First-principles data

Calculations on a neutral Hg-on-Ti antisite in TiHg2Cd [P4/mmm] (32-atom cell) with DFT-r2SCAN yield a density of states within about 0.4 eV of the Fermi level of 0.545 states/eV per atom, a spin polarisation near the Fermi level of -0.16 % and a largest spin moment on one atom of 1.497 μB.
With MGGAC, we obtain for a neutral B-on-Fe antisite (3-fold site) in Fe12B5Si [Immm] (36-atom cell) a density of states within about 0.4 eV of the Fermi level of 0.505 states/eV per atom, a spin polarisation near the Fermi level of -36.18 %, a net spin moment of the cell of 54.91 μB and a largest spin moment on one atom of 2.781 μB.
With BEEF-vdW, we obtain for substitutional P on the Si site (site 1 of 2) in NbMoSi$_2$C$_4$ [P3m1, trigonal] (1 in 8) a density of states within about 0.4 eV of the Fermi level of 0.469 states/eV per atom.
With DFT-r2SCAN, we obtain for MnPd$_6$Ni [P4/mmm, tetragonal] a density of states within about 0.4 eV of the Fermi level of 0.931 states/eV per atom, a spin polarisation near the Fermi level of -46.14 % and a largest spin moment on one atom of 4.258 μB.
Calculations on a neutral N interstitial in MgZr3N [Cmcm] (30-atom cell) with DFT-HSE06 yield a density of states within about 0.4 eV of the Fermi level of 0.433 states/eV per atom.
With AM05, we obtain for Cd substituting for Sn in Pd9Sn2Bi [P4/mmm] (12.5% Cd) a density of states within about 0.4 eV of the Fermi level of 0.329 states/eV per atom.
With MS1, we obtain for TiMo$_2$Se$_6$ [P3m1, trigonal] a density of states within about 0.4 eV of the Fermi level of 0.169 states/eV per atom.
Calculations on substitutional Zn on the Al site in Ba$_2$Al [I4/mmm, tetragonal] (1 in 9) with r2SCAN+SOC yield a density of states within about 0.4 eV of the Fermi level of 0.839 states/eV per atom.